Relaxed structures from a DFT study of these cases:
- a Si vacancy with added H near the interface of HfSiO4 on Si(001)
- a Si vacancy near the interface of HfSiO4 on Si(001)

They can include metastable forms and reference structures, such as a clean host or a free molecule. Learned potentials proposed many of the starting structures, and made any amorphous part.

A periodic cell (H5Hf19O88Si122, charge +1), relaxed in r2SCAN:
234
Lattice="10.8885 0 0 0 10.8885 0 -1.2979 0.0441 32.6726" pbc="T T T"
O 9.263 1.438 0.145
O 1.227 3.943 0.066
O 3.617 6.827 0.08
Si 0.271 5.23 0.449
Si 4.848 5.779 0.426
Si 5.644 10.251 0.437
Si 8.121 2.512 0.627
Si 7.455 8.659 0.612
Si 10.368 0.356 0.688
Si 2.304 2.889 0.74
Si 2.567 7.934 0.717
Si 9.35 4.189 1.727
Si 6.5 1.244 1.759
Si 6.476 6.881 1.784
Si 3.868 4.156 1.895
Si 3.865 9.535 1.851
Si 9.209 9.576 1.877
Si 1.064 1.421 2.041
Si 1.125 6.732 2.055
Si 5.214 2.693 3.143
Si 7.913 5.499 3.08
Si 2.491 0.006 3.224
Si 10.582 8.18 3.215
Si 7.877 0.033 3.273
Si 10.603 2.855 3.285
Si 5.152 8.158 3.274
Si 2.53 5.435 3.377
Si 6.588 4.095 4.488
Si 3.832 1.393 4.571
Si 9.249 1.43 4.595
Si 9.217 6.825 4.559
Si 1.107 9.531 4.561
Si 6.529 9.541 4.62
Si 1.105 4.108 4.681
Si 3.849 6.833 4.689
Si 10.642 0.038 5.911
Si 7.902 2.779 5.945
Si 5.244 5.434 5.935
Si 5.17 0.034 5.956
Si 2.47 2.715 5.98
Si 10.601 5.498 5.956
Si 2.451 8.204 5.977
Si 7.896 8.176 5.964
Si 1.101 1.36 7.334
Si 6.548 1.406 7.295
Si 3.847 4.101 7.295
Si 9.264 4.12 7.328
Si 1.085 6.839 7.313
Si 6.555 6.808 7.337
Si 3.816 9.565 7.334
Si 9.291 9.559 7.281
Si 7.919 0.029 8.627
Si 2.467 5.469 8.638
Si 2.463 0.015 8.717
Si -0.26 2.745 8.681
Si 5.195 2.756 8.67
Si 7.912 5.469 8.715
Si -0.243 8.211 8.673
Si 5.179 8.184 8.681
Si 3.842 1.403 10.03
Si 9.247 1.374 10.021
Si 1.131 4.112 10.017
Si 3.797 6.826 10.035
Si 9.294 6.843 10.03
Si 6.57 9.562 10.005
Si 6.542 4.102 10.066
Si 1.119 9.528 10.08
Si 5.232 0.04 11.383
Si 7.874 2.708 11.416
Si 2.517 2.778 11.391
Si -0.223 5.491 11.372
Si 5.131 5.479 11.425
Si 7.932 8.228 11.395
Si -0.282 10.893 11.375
Si 2.491 8.153 11.486
Si 1.137 1.364 12.629
Si 9.277 4.11 12.65
Si 6.63 6.772 12.654
Si 3.902 9.594 12.73
Si 6.509 1.377 12.839
Si 3.831 4.117 12.849
Si 1.091 6.791 12.839
Si 9.27 9.564 12.797
Si -0.238 2.714 13.947
Si 2.487 0.027 14.048
Si 7.882 5.403 14.081
Si 5.162 2.743 14.243
Si 2.412 5.404 14.23
Si -0.301 8.169 14.158
Si 7.853 10.857 14.177
H 4.269 7.667 14.518
Si 9.297 1.433 15.308
Si 1.006 3.992 15.437
Si 9.109 6.839 15.442
Si 1.151 9.56 15.4
Si 3.669 1.404 15.524
Si 6.598 4.073 15.582
Si 3.729 6.787 15.6
Si 6.589 9.576 15.683
Si -0.143 0.173 16.61
Si -0.505 5.303 16.611
Si 5.607 5.896 16.665
Si 8.348 2.966 16.812
Si 7.303 7.562 16.84
Si 4.886 10.785 16.811
Si 1.991 2.431 16.909
Si 2.702 8.522 16.852
O 9.337 4.212 17.262
O 0.892 1.244 17.363
O 3.86 9.612 17.468
H 9.977 10.299 17.622
O 0.338 6.179 17.679
O 5.336 0.795 18.111
O 8.192 2.03 18.101
H 5.248 5.581 18.071
O 2.021 8.263 18.311
O 2.345 2.972 18.386
O 7.579 7.568 18.457
Hf 0.551 7.171 19.335
O 3.118 0.628 19.609
Si 4.752 0.99 19.605
O -0.337 0.443 19.846
O 9.874 8.57 19.767
Hf 8.813 1.715 19.974
Hf 1.489 2.097 20.014
O 9.769 5.888 19.981
Hf 3.154 9.422 19.969
O -0.143 3.263 20.138
O 4.125 7.735 20.068
O 5.054 2.443 20.216
O 4.308 5.044 20.238
O 7.471 0.391 20.304
O 1.924 6.255 20.325
Hf 8.193 7.297 20.344
O 8.293 3.635 20.438
O 1.226 9.188 20.402
Si -0.271 9.837 20.529
O 5.164 10.538 20.488
Si 9.681 4.392 20.706
Si 3.499 6.372 20.729
Si 4.222 3.621 21.006
O 2.679 3.174 21.106
O 7.563 8.988 21.261
Si 6.589 10.364 21.451
O 7.016 6.228 21.636
O 1.368 0.943 21.899
O 9.309 1.664 22.109
O 3.147 9.763 22.08
O -0.68 9.913 22.086
O 9.939 4.738 22.276
O 3.614 6.58 22.307
O 9.272 7.362 22.314
O 4.891 3.881 22.491
O 5.714 9.243 22.614
Si 2.647 0.303 22.742
O 6.894 0.568 22.661
O 3.821 1.355 22.922
Si 7.999 1.668 23.13
Si 9.647 6.045 23.2
Hf 7.336 8.003 23.193
Hf -0.206 0.393 23.335
Hf 6.536 5.039 23.323
O 7.321 3.113 23.37
Hf 4.124 8.182 23.35
O 5.728 6.962 23.906
O 8.234 5.915 24.034
O 2.071 7.996 24.025
O 1.831 10.911 24.125
Hf 4.567 2.685 24.202
O 0.028 6.198 24.161
O 8.887 0.996 24.358
O 7.832 9.141 24.655
Si 1.329 6.817 24.876
O 5.671 1.309 25.017
O -0.251 10.017 24.965
O 5.613 4.389 25.16
O 2.426 5.659 25.199
O 3.962 9.211 25.177
O 3.005 3.112 25.33
Hf 1.733 9.425 25.741
Hf 8.845 10.316 25.808
Si 2.519 4.39 26.204
O 0.951 7.669 26.202
Si 5.901 1.102 26.582
Si 4.524 9.272 26.7
O 7.434 0.676 26.924
O 1.061 4.278 26.93
O -1.064 1.171 26.951
O 5.656 8.176 27.073
O 5.044 10.74 27.084
Hf 5.708 4.43 27.208
O 1.188 10.612 27.237
O 5.623 2.502 27.303
O 3.582 4.617 27.44
O 8.969 9.165 27.41
O 3.156 9.096 27.533
O 7.623 4.725 27.731
Si 0.199 0.776 27.824
O 1.13 2.014 28.39
O 5.183 6.147 28.641
Si 5.798 7.653 28.629
Hf 8.398 1.101 28.682
Hf 0.596 4.095 28.776
O 9.565 3.214 28.881
Si 8.466 8.891 28.912
Si 8.645 4.608 28.981
O 7.38 7.677 29.012
O 3.542 0.846 29.057
O -0.923 5.618 29.056
O -0.599 0.313 29.193
O 5.25 3.811 29.547
O 7.834 10.269 29.471
Si 2.313 1.696 29.568
O 1.62 5.718 29.637
O 4.902 8.568 29.596
Hf 3.678 5.047 29.691
Hf 3.345 9.78 29.663
O 7.172 2.079 29.795
O -1.088 8.514 29.825
O 2.407 3.309 29.887
O 1.613 8.77 29.924
O 7.723 4.561 30.326
Si 6.55 3.41 30.43
Hf 0.18 7.02 30.385
O 1.582 0.665 30.599
Hf 0.197 10.101 30.734
O 3.988 5.39 31.584
O 3.853 10.268 31.566
O -0.939 6.104 31.721
H 6.587 8.298 31.919
O 6.123 3.206 31.97
O 0.414 8.428 32.061
O -1.027 10.794 32.053
H 1.71 2.224 32.325

A periodic cell (H5Hf19O88Si122, charge +1), relaxed in r2SCAN:
234
Lattice="10.8885 0 0 0 10.8885 0 -1.2979 0.0441 32.6726" pbc="T T T"
O 9.218 1.4 0.142
O 1.167 3.911 0.072
O 3.564 6.789 0.077
Si 0.227 5.211 0.445
Si 4.802 5.749 0.43
Si 5.6 10.219 0.45
Si 8.081 2.479 0.622
Si 7.402 8.619 0.628
Si 10.329 0.321 0.676
Si 2.245 2.858 0.746
Si 2.527 7.906 0.72
Si 9.299 4.16 1.727
Si 6.453 1.217 1.759
Si 6.417 6.845 1.801
Si 3.815 4.124 1.895
Si 3.816 9.498 1.865
Si 9.163 9.544 1.873
Si 1.008 1.386 2.046
Si 1.075 6.708 2.055
Si 5.155 2.656 3.145
Si 7.851 5.456 3.088
Si 10.523 8.146 3.218
Si 2.429 10.854 3.232
Si 10.542 2.818 3.289
Si 5.09 8.112 3.293
Si 7.825 10.886 3.272
Si 2.471 5.401 3.376
Si 6.522 4.053 4.499
Si 3.77 1.354 4.573
Si 9.188 1.395 4.604
Si 9.151 6.791 4.559
Si 1.039 9.495 4.574
Si 6.468 9.504 4.617
Si 1.048 4.074 4.68
Si 3.78 6.782 4.71
Si 10.57 10.889 5.929
Si 2.403 2.673 5.981
Si 7.831 2.735 5.957
Si 5.169 5.372 5.961
Si 10.535 5.463 5.95
Si 7.823 8.137 5.965
Si 2.381 8.165 5.99
Si 5.107 10.879 5.955
Si 1.038 1.326 7.343
Si 6.479 1.349 7.306
Si 3.781 4.018 7.332
Si 9.2 4.087 7.321
Si 1.004 6.802 7.319
Si 6.476 6.77 7.337
Si 3.747 9.532 7.34
Si 9.199 9.522 7.293
Si 2.389 5.42 8.629
Si 5.116 2.638 8.721
Si -0.334 2.712 8.68
Si 7.835 5.428 8.704
Si 5.106 8.149 8.69
Si -0.337 8.18 8.676
Si 2.397 10.871 8.729
Si 7.827 10.872 8.665
Si 9.175 1.345 10.027
Si 6.491 4.023 10.039
Si 1.062 4.069 10.015
Si 3.707 6.789 10.012
Si 9.194 6.812 10.029
Si 3.793 1.261 10.14
Si 1.025 9.509 10.064
Si 6.473 9.516 10.061
Si -0.33 5.447 11.342
Si 5.062 5.407 11.345
Si 2.456 2.738 11.387
Si 7.793 2.65 11.437
Si 2.35 8.109 11.431
Si 7.851 8.206 11.437
Si -0.35 10.885 11.384
Si 5.116 10.723 11.585
Si 1.086 1.348 12.646
Si 9.215 4.074 12.648
Si 6.557 6.642 12.586
Si 3.767 4.115 12.809
Si 0.962 6.776 12.773
Si 9.199 9.582 12.823
Si 6.428 1.328 12.886
Si 3.737 9.223 12.975
Si -0.17 2.824 13.96
Si 7.829 5.386 14.065
Si 2.469 5.594 14.128
Si 2.405 10.882 14.061
Si 7.899 0.083 14.239
Si 5.109 2.785 14.236
Si -0.346 8.193 14.152
H 5.806 9.058 14.833
Si 3.91 7.365 14.925
Si 9.303 1.599 15.294
Si 1.105 4.149 15.432
Si 9.051 6.868 15.395
Si 3.642 1.41 15.488
Si 1.036 9.622 15.455
Si 6.489 4.18 15.6
Si 6.69 9.719 15.857
Si 5.514 6.234 16.321
Si -0.209 0.307 16.631
Si -0.521 5.371 16.559
Si 2.778 8.651 16.736
Si 8.297 3.077 16.824
Si 4.933 0.035 16.853
Si 2.017 2.501 16.891
Si 7.349 7.645 16.883
O 9.337 4.288 17.24
O 0.876 1.354 17.346
H 4.674 6.07 17.547
O 3.871 9.749 17.488
O 0.287 6.284 17.615
H 9.871 10.489 17.651
O 5.349 0.964 18.129
O 8.182 2.115 18.097
O 2.233 8.111 18.172
O 2.407 3.013 18.368
O 7.629 7.486 18.482
Hf 0.643 7.231 19.258
O 3.174 0.702 19.644
Si 4.797 1.074 19.639
O 9.94 8.597 19.729
O -0.297 0.504 19.811
Hf 3.273 9.46 19.883
Hf 8.857 1.768 19.954
Hf 1.55 2.154 20.009
O 9.872 5.93 19.991
O -0.087 3.304 20.133
O 4.219 7.778 20.088
O 4.382 5.093 20.228
O 1.309 9.277 20.163
O 7.536 0.418 20.28
O 5.127 2.501 20.28
O 1.989 6.307 20.282
O 8.358 3.689 20.431
Hf 8.278 7.3 20.361
Si -0.196 9.884 20.447
O 5.229 10.576 20.445
Si 9.751 4.437 20.709
Si 3.559 6.414 20.71
Si 4.273 3.687 21.023
O 2.727 3.246 21.1
O 7.627 9.012 21.248
Si 6.652 10.387 21.423
O 7.083 6.247 21.648
O 1.412 0.996 21.876
O 3.171 9.787 22.012
O -0.531 9.911 22.021
O 9.354 1.673 22.082
O 9.983 4.767 22.286
O 3.636 6.604 22.293
O 9.321 7.393 22.333
O 4.919 3.939 22.517
O 6.94 0.592 22.635
O 5.753 9.269 22.578
Si 2.691 0.326 22.695
O 3.865 1.378 22.895
Si 8.048 1.687 23.11
Si 9.689 6.07 23.214
Hf 7.366 8.028 23.178
Hf -0.154 0.4 23.298
Hf 6.587 5.058 23.341
Hf 4.157 8.21 23.317
O 7.374 3.134 23.353
O 5.756 6.99 23.887
O 8.278 5.94 24.05
O 2.112 8.008 24.012
O 1.877 10.917 24.08
Hf 4.583 2.708 24.197
O 0.071 6.211 24.174
O 8.937 1.008 24.331
O 7.861 9.171 24.636
Si 1.373 6.835 24.875
O -0.209 10.03 24.932
O 5.692 1.328 25
O 5.648 4.398 25.165
O 2.462 5.673 25.209
O 3.998 9.227 25.157
O 3.021 3.123 25.325
Hf 1.771 9.447 25.716
Hf 8.888 10.334 25.788
Si 2.535 4.397 26.206
O 0.994 7.696 26.193
Si 5.928 1.11 26.563
Si 4.55 9.28 26.686
O 7.465 0.692 26.897
O -1.038 1.181 26.94
O 1.074 4.283 26.926
O 5.667 8.17 27.063
O 5.081 10.744 27.07
Hf 5.721 4.431 27.215
O 1.215 10.629 27.212
O 5.638 2.503 27.295
O 3.594 4.612 27.447
O 8.99 9.171 27.387
O 3.179 9.113 27.517
O 7.634 4.719 27.742
Si 0.221 0.778 27.815
O 1.146 2.015 28.391
O 5.192 6.148 28.645
Si 5.808 7.654 28.621
Hf 8.415 1.101 28.666
Hf 0.608 4.092 28.773
O 9.577 3.204 28.885
Si 8.481 8.89 28.888
Si 8.654 4.596 28.992
O 7.393 7.678 28.993
O 3.551 0.839 29.069
O -0.917 5.608 29.062
O -0.582 0.302 29.176
O 7.849 10.268 29.447
O 5.259 3.81 29.54
Si 2.321 1.693 29.577
O 1.624 5.715 29.637
O 4.915 8.572 29.587
Hf 3.684 5.043 29.694
Hf 3.348 9.77 29.658
O 7.179 2.068 29.779
O -1.08 8.507 29.808
O 2.416 3.306 29.894
O 1.613 8.766 29.922
O 7.731 4.541 30.337
Si 6.552 3.392 30.425
Hf 0.176 7.009 30.39
O 1.579 0.664 30.602
Hf 0.195 10.096 30.731
O 3.97 5.374 31.592
O 3.823 10.235 31.575
O -0.952 6.089 31.721
H 6.523 8.25 31.933
O 6.103 3.175 31.956
O -1.052 10.777 32.04
O 0.395 8.419 32.057
H 1.646 2.193 32.329

A periodic cell (H5Hf19O88Si122, charge +1), relaxed in r2SCAN:
234
Lattice="10.8885 0 0 0 10.8885 0 -1.2979 0.0441 32.6726" pbc="T T T"
O 9.217 1.385 0.14
O 1.169 3.895 0.068
O 3.565 6.775 0.078
Si 0.227 5.194 0.442
Si 4.801 5.734 0.429
Si 5.599 10.203 0.447
Si 8.079 2.463 0.621
Si 7.401 8.603 0.623
Si 10.327 0.305 0.676
Si 2.246 2.842 0.743
Si 2.525 7.891 0.717
Si 9.301 4.143 1.726
Si 6.454 1.2 1.757
Si 6.419 6.829 1.797
Si 3.815 4.108 1.893
Si 3.816 9.482 1.863
Si 9.162 9.527 1.87
Si 1.009 1.37 2.044
Si 1.075 6.692 2.052
Si 5.156 2.639 3.142
Si 7.853 5.44 3.085
Si 10.524 8.13 3.215
Si 2.43 10.839 3.229
Si 10.544 2.802 3.288
Si 5.092 8.096 3.291
Si 7.825 10.868 3.271
Si 2.472 5.384 3.373
Si 6.524 4.036 4.494
Si 3.772 1.338 4.57
Si 9.189 1.377 4.601
Si 9.154 6.774 4.556
Si 1.041 9.479 4.569
Si 6.47 9.486 4.617
Si 1.05 4.058 4.679
Si 3.783 6.765 4.707
Si 10.538 5.447 5.948
Si 10.572 10.871 5.925
Si 2.406 2.657 5.979
Si 7.833 2.718 5.953
Si 5.173 5.355 5.957
Si 2.383 8.15 5.985
Si 7.828 8.119 5.965
Si 5.108 10.863 5.953
Si 1.039 1.308 7.338
Si 6.481 1.333 7.302
Si 3.786 4.002 7.329
Si 9.203 4.068 7.316
Si 1.008 6.787 7.316
Si 6.481 6.75 7.335
Si 3.748 9.515 7.338
Si 9.207 9.504 7.293
Si 2.394 5.406 8.624
Si 5.121 2.623 8.719
Si -0.331 2.694 8.676
Si 7.84 5.406 8.701
Si 5.111 8.132 8.683
Si -0.327 8.164 8.679
Si 2.396 10.855 8.725
Si 7.832 10.856 8.659
Si 9.179 1.326 10.024
Si 6.501 4.002 10.041
Si 1.067 4.053 10.007
Si 3.713 6.773 10.009
Si 9.202 6.788 10.023
Si 3.792 1.249 10.132
Si 1.033 9.495 10.071
Si 6.478 9.498 10.051
Si -0.321 5.427 11.34
Si 5.07 5.392 11.339
Si 7.803 2.626 11.442
Si 2.456 2.725 11.383
Si 2.369 8.098 11.436
Si 7.857 8.184 11.423
Si -0.352 10.868 11.388
Si 5.121 10.713 11.566
Si 1.083 1.338 12.643
Si 9.227 4.05 12.649
Si 6.564 6.629 12.579
Si 3.778 4.098 12.802
Si 0.971 6.764 12.765
Si 9.196 9.552 12.819
Si 6.43 1.297 12.883
Si 3.765 9.225 12.978
Si -0.171 2.798 13.976
Si 2.411 10.874 14.046
Si 7.836 5.369 14.053
Si 2.489 5.592 14.111
Si -0.342 8.171 14.146
Si 5.114 2.76 14.226
Si 7.857 10.896 14.238
Si 3.925 7.368 14.931
Si 9.282 1.543 15.284
Si 1.123 4.147 15.426
Si 9.048 6.852 15.39
Si 1.047 9.606 15.433
Si 3.646 1.39 15.48
Si 6.495 4.157 15.581
Si 6.964 9.894 16.235
Si 5.512 6.203 16.307
Si -0.517 5.357 16.547
Si -0.186 0.286 16.622
Si 2.769 8.639 16.738
Si 8.298 3.051 16.808
Si 2.031 2.5 16.889
Si 7.325 7.607 16.869
Si 4.92 10.902 16.858
O 9.354 4.251 17.207
O 0.885 1.354 17.314
H 7.798 10.563 17.273
H 4.668 6.048 17.532
O 3.85 9.738 17.5
O 0.272 6.266 17.619
H 9.974 10.448 17.679
O 5.278 0.992 18.123
O 8.173 2.126 18.106
O 2.211 8.097 18.166
O 2.4 3.004 18.375
O 7.606 7.429 18.472
Hf 0.621 7.226 19.256
Si 4.761 1.079 19.642
O 3.14 0.699 19.665
O 9.915 8.596 19.723
O -0.315 0.508 19.813
Hf 3.251 9.457 19.885
Hf 8.839 1.772 19.961
Hf 1.531 2.157 20.018
O 9.854 5.928 19.993
O -0.108 3.304 20.135
O 4.196 7.775 20.09
O 4.358 5.091 20.229
O 1.285 9.274 20.155
O 7.518 0.418 20.278
O 5.101 2.499 20.293
O 1.965 6.307 20.286
O 8.337 3.691 20.443
Hf 8.255 7.292 20.352
Si -0.219 9.883 20.44
O 5.209 10.576 20.434
Si 9.732 4.437 20.714
Si 3.534 6.412 20.712
Si 4.249 3.689 21.03
O 2.703 3.251 21.11
O 7.602 9.007 21.235
Si 6.632 10.384 21.415
O 7.064 6.243 21.648
O 1.392 0.998 21.884
O 3.149 9.785 22.012
O -0.551 9.909 22.017
O 9.335 1.672 22.088
O 9.97 4.767 22.289
O 3.614 6.6 22.295
O 9.301 7.392 22.332
O 4.899 3.942 22.522
O 6.922 0.582 22.633
O 5.732 9.265 22.57
Si 2.672 0.325 22.698
O 3.849 1.373 22.896
Si 8.026 1.679 23.113
Si 9.671 6.071 23.215
Hf 7.346 8.026 23.17
Hf -0.174 0.394 23.298
Hf 6.571 5.056 23.341
Hf 4.139 8.207 23.315
O 7.346 3.123 23.357
O 5.738 6.986 23.883
O 8.261 5.936 24.049
O 2.096 8.003 24.014
O 1.86 10.912 24.082
Hf 4.578 2.7 24.196
O 0.052 6.212 24.176
O 8.917 0.998 24.333
O 7.843 9.162 24.633
Si 1.358 6.829 24.877
O -0.225 10.022 24.932
O 5.681 1.315 25.001
O 5.636 4.394 25.167
O 2.446 5.665 25.209
O 3.985 9.221 25.157
O 3.015 3.116 25.323
Hf 1.758 9.44 25.715
Hf 8.873 10.322 25.787
Si 2.525 4.389 26.204
O 0.982 7.69 26.197
Si 5.916 1.1 26.564
Si 4.539 9.27 26.685
O 7.453 0.681 26.899
O -1.05 1.17 26.94
O 1.064 4.271 26.926
O 5.656 8.16 27.061
O 5.069 10.734 27.072
Hf 5.712 4.422 27.214
O 1.205 10.62 27.213
O 5.627 2.494 27.294
O 3.583 4.604 27.446
O 8.979 9.161 27.386
O 3.169 9.102 27.517
O 7.626 4.708 27.741
Si 0.21 0.768 27.814
O 1.136 2.005 28.39
O 5.184 6.138 28.644
Si 5.799 7.644 28.618
Hf 8.405 1.089 28.666
Hf 0.599 4.081 28.772
O 9.568 3.193 28.884
Si 8.472 8.879 28.887
Si 8.644 4.585 28.991
O 7.384 7.667 28.99
O 3.542 0.829 29.068
O -0.926 5.597 29.06
O -0.592 0.291 29.176
O 7.84 10.256 29.448
O 5.25 3.799 29.54
Si 2.311 1.682 29.575
O 1.616 5.703 29.635
O 4.907 8.562 29.586
Hf 3.676 5.032 29.691
Hf 3.34 9.759 29.655
O 7.168 2.057 29.779
O -1.088 8.494 29.807
O 2.406 3.295 29.893
O 1.606 8.754 29.918
O 7.723 4.53 30.336
Si 6.543 3.381 30.425
Hf 0.168 6.997 30.387
O 1.57 0.653 30.6
Hf 0.189 10.083 30.727
O 3.966 5.361 31.59
O 3.818 10.223 31.573
O -0.956 6.073 31.719
H 6.523 8.234 31.928
O 6.098 3.162 31.957
O -1.055 10.761 32.04
O 0.392 8.404 32.054
H 1.649 2.175 32.328

A periodic cell (H5Hf19O88Si122, charge +2, net moment 1 μB), relaxed in r2SCAN:
234
Lattice="10.8885 0 0 0 10.8885 0 -1.2979 0.0441 32.6726" pbc="T T T"
O 1.181 3.899 0.091
O 3.582 6.785 0.108
O 9.232 1.393 0.168
Si 0.244 5.205 0.433
Si 4.817 5.739 0.425
Si 5.604 10.209 0.444
Si 8.094 2.477 0.625
Si 7.412 8.611 0.625
Si 10.345 0.31 0.684
Si 2.261 2.841 0.747
Si 2.53 7.901 0.715
Si 9.319 4.157 1.745
Si 6.462 1.209 1.763
Si 6.433 6.835 1.803
Si 3.83 4.112 1.9
Si 3.824 9.491 1.874
Si 9.171 9.533 1.882
Si 1.026 1.377 2.062
Si 1.08 6.702 2.064
Si 5.167 2.644 3.149
Si 7.86 5.447 3.093
Si 10.531 8.137 3.225
Si 2.441 10.839 3.242
Si 10.555 2.808 3.296
Si 5.097 8.097 3.291
Si 7.838 10.881 3.273
Si 2.476 5.381 3.371
Si 6.527 4.048 4.504
Si 3.778 1.35 4.581
Si 9.19 1.389 4.612
Si 9.157 6.784 4.567
Si 1.042 9.49 4.584
Si 6.472 9.5 4.615
Si 1.055 4.069 4.692
Si 3.781 6.779 4.709
Si 10.573 10.882 5.934
Si 2.409 2.664 5.985
Si 7.835 2.728 5.962
Si 5.169 5.36 5.959
Si 10.539 5.455 5.956
Si 7.828 8.13 5.964
Si 2.384 8.154 5.994
Si 5.112 10.868 5.958
Si 1.033 1.324 7.345
Si 6.477 1.348 7.308
Si 3.778 4.019 7.334
Si 9.195 4.086 7.324
Si 1 6.8 7.324
Si 6.467 6.774 7.331
Si 3.745 9.529 7.341
Si 9.193 9.522 7.294
Si 2.387 5.416 8.631
Si 5.112 2.633 8.719
Si -0.337 2.707 8.68
Si 7.829 5.426 8.699
Si 5.103 8.146 8.69
Si -0.342 8.175 8.676
Si 2.393 10.867 8.725
Si 7.823 10.865 8.666
Si 9.164 1.348 10.025
Si 6.478 4.031 10.035
Si 1.051 4.07 10.013
Si 3.697 6.793 10.01
Si 9.177 6.817 10.028
Si 3.784 1.262 10.135
Si 1.014 9.512 10.058
Si 6.463 9.518 10.06
Si -0.342 5.445 11.337
Si 5.051 5.409 11.342
Si 2.447 2.735 11.383
Si 7.782 2.652 11.43
Si 2.339 8.112 11.425
Si 7.836 8.203 11.439
Si -0.36 10.884 11.381
Si 5.106 10.725 11.58
Si 1.072 1.351 12.642
Si 9.197 4.079 12.645
Si 6.53 6.651 12.598
Si 3.753 4.117 12.801
Si 0.948 6.781 12.764
Si 9.184 9.584 12.817
Si 6.414 1.333 12.878
Si 3.726 9.229 12.968
Si -0.182 2.826 13.957
Si 7.815 5.39 14.065
Si 2.459 5.597 14.12
Si -0.359 8.192 14.146
Si 2.394 10.887 14.058
Si 7.885 0.085 14.231
Si 5.098 2.79 14.231
H 5.795 9.058 14.821
Si 3.906 7.369 14.909
Si 9.288 1.597 15.288
Si 1.093 4.154 15.424
Si 9.039 6.871 15.392
Si 1.025 9.621 15.443
Si 3.633 1.417 15.482
Si 6.479 4.179 15.599
Si 6.677 9.72 15.848
Si 5.505 6.236 16.319
Si -0.222 0.302 16.623
Si -0.532 5.373 16.559
Si 2.769 8.657 16.734
Si 8.288 3.073 16.826
Si 4.924 0.04 16.85
Si 2.004 2.503 16.888
Si 7.339 7.65 16.885
O 9.326 4.287 17.231
O 0.865 1.351 17.319
H 4.647 6.071 17.532
O 3.86 9.754 17.47
O 0.275 6.284 17.611
H 9.863 10.485 17.647
O 5.347 0.963 18.125
O 8.177 2.11 18.095
O 2.218 8.104 18.154
O 2.389 3.014 18.363
O 7.625 7.493 18.479
Hf 0.642 7.234 19.256
O 3.173 0.711 19.64
Si 4.797 1.082 19.637
O 9.938 8.602 19.727
O -0.299 0.509 19.808
Hf 3.274 9.475 19.914
Hf 8.855 1.771 19.959
Hf 1.551 2.166 20.024
O 9.869 5.935 19.989
O -0.088 3.309 20.136
O 4.216 7.786 20.067
O 4.386 5.102 20.218
O 1.308 9.281 20.157
O 7.531 0.423 20.282
O 5.129 2.51 20.271
O 1.99 6.312 20.276
O 8.356 3.693 20.429
Hf 8.279 7.307 20.362
Si -0.197 9.889 20.444
O 5.225 10.585 20.45
Si 9.748 4.442 20.709
Si 3.561 6.423 20.698
Si 4.28 3.699 21.017
O 2.734 3.258 21.1
O 7.626 9.018 21.25
Si 6.651 10.391 21.427
O 7.085 6.253 21.647
O 1.414 1.004 21.88
O 3.167 9.793 22.018
O -0.527 9.917 22.02
O 9.351 1.676 22.084
O 9.979 4.771 22.286
O 3.641 6.619 22.28
O 9.323 7.399 22.332
O 4.926 3.949 22.511
O 6.938 0.593 22.64
O 5.749 9.27 22.578
Si 2.69 0.335 22.702
O 3.869 1.381 22.892
Si 8.046 1.689 23.114
Si 9.692 6.076 23.214
Hf 7.368 8.031 23.179
Hf -0.156 0.405 23.299
Hf 6.594 5.062 23.336
Hf 4.163 8.207 23.327
O 7.37 3.135 23.356
O 5.758 6.99 23.89
O 8.28 5.95 24.049
O 2.114 8.011 24.014
O 1.876 0.037 24.085
Hf 4.593 2.711 24.188
O 0.075 6.212 24.173
O 8.937 1.009 24.334
O 7.857 9.174 24.64
Si 1.377 6.835 24.876
O -0.208 10.032 24.934
O 5.695 1.333 25.004
O 5.654 4.403 25.164
O 2.47 5.677 25.211
O 3.993 9.232 25.166
O 3.034 3.125 25.322
Hf 1.766 9.449 25.712
Hf 8.888 10.334 25.787
Si 2.544 4.397 26.201
O 0.998 7.697 26.196
Si 5.93 1.115 26.566
Si 4.553 9.287 26.691
O 7.466 0.688 26.899
O -1.036 1.181 26.942
O 1.083 4.279 26.922
O 5.672 8.179 27.07
O 5.077 10.752 27.075
Hf 5.732 4.435 27.203
O 1.214 10.617 27.226
O 5.655 2.508 27.305
O 3.601 4.608 27.449
O 8.992 9.175 27.391
O 3.188 9.112 27.532
O 7.641 4.726 27.742
Si 0.223 0.776 27.815
O 1.152 2.012 28.389
O 5.199 6.146 28.643
Si 5.812 7.654 28.623
Hf 8.415 1.103 28.664
Hf 0.615 4.089 28.765
O 9.584 3.211 28.883
Si 8.48 8.895 28.888
Si 8.66 4.602 28.99
O 7.396 7.679 29
O 3.556 0.833 29.08
O -0.909 5.615 29.061
O -0.583 0.309 29.181
O 7.851 10.271 29.453
Si 2.324 1.69 29.577
O 5.265 3.807 29.555
O 1.633 5.715 29.631
O 4.918 8.564 29.599
Hf 3.349 9.759 29.642
Hf 3.694 5.039 29.68
O 7.193 2.069 29.798
O -1.08 8.51 29.811
O 2.419 3.304 29.895
O 1.607 8.758 29.918
O 7.742 4.548 30.34
Si 6.565 3.397 30.428
Hf 0.184 7.01 30.363
O 1.576 0.666 30.606
Hf 0.199 10.095 30.721
O 3.975 5.373 31.59
O 3.817 10.222 31.58
O -0.929 6.084 31.721
H 6.537 8.244 31.932
O 6.124 3.184 31.968
O 0.407 8.412 32.056
O -1.034 10.768 32.056
H 1.657 2.175 32.329
